Computed values

Calculations on B1 titanium carbide (under uniaxial strain of -1% in the [001] direction) with MEAM (force field) (remark: without LO-TO splitting) yield a highest-frequency Γ mode without LO–TO splitting of 712 cm-1.
Calculations on rhombohedral Li9P2N [R-3m, #166] (under biaxial strain of +1.5% in the (10-10) plane) with PBEsol yield a harmonic mean of the directional hole effective masses of 0.925 m_e, a total energy per atom referenced to zero strain of 1.954 meV/atom and an average in-plane stress (tensile positive) of 1.246 GPa.
Calculations on orthorhombic W2Co2CS [Pmn21, #31] with PBE yield a ΔH_f of 0.15 eV atom⁻¹.
With PBEsol, we obtain for ZrSn2 [Fddd] a ΔH_f of -0.51 eV atom⁻¹.
Calculations on orthorhombic CsB2C6 [Amm2, #38] (under uniaxial strain of -0.8% in the [010] direction) with WC (remark: doubtful: the k-mesh, or the interpolation on it, may be too coarse) yield an electronic density of states near the Fermi level (within about 0.2 eV) of 0.225 states/eV per atom.
Calculations on SiGe3 [P3m1] with PET-MAD-S 1.6 (machine-learned potential) (remark: without LO-TO splitting) yield a highest-frequency Γ mode without LO–TO splitting of 398 cm-1.
With r²SCAN, we obtain for tetragonal HgInGaTe4 [I-4, #82] (+2.25% equibiaxial strain in (001), other strain components zero) a harmonic mean of the directional hole effective masses of 0.230 m_e, a total energy per atom referenced to zero strain of 5.895 meV/atom and an average in-plane stress (tensile positive) of 1.139 GPa.
With EAM (force field), we obtain for tetragonal CoCu [P4/nmm, #129] an atomic volume of 11.5 Å³ per atom.